The (001) surface of ordered Zr0.5Ti0.5O2 (C2/m) (14.5 Å thin film) was studied in PBE, where its electron affinity equals 4.02 eV.
The (001) surface of nickel hydride (Fm-3m) (7.3 Å thin film) was studied in PBEsol, where its separation of the film's two opposite outermost atomic planes equals 5.857 Å and its shortest interatomic contact equals 1.764 Å.